Calculated properties

Q: What does GGA-PBEsol give for CuGeF6 (P-1, No. 2) ((001) biaxial strain, ε = -1.5%) (remark: without LO-TO splitting)?
A: The maximum zone-center phonon frequency (no LO-TO splitting) is 639 1/cm.

Task: estimate the GGA-PBEsol result for the Sr-Mg-Ga compound SrMg3Ga (Cmcm, No. 63).
Answer: E_form -0.15 eV/atom